crystal & symmetry & case & method & result \\
\hline
ordered In$_{0.5}$Al$_{0.5}$Sb & Cm, #8 & - & PBEsol & minimum distance from Al to its nearest neighbors 2.647 Å; longest center-to-vertex distance in the Al coordination polyhedron 2.696 Å \\
tetragonal Mo$_{2}$N & - & +0.75% uniaxial strain along [100] & rev-vdW-DF2 & density of states N(E) averaged over approximately E$_{F}$ ± 0.2 eV 0.612 states/eV per atom \\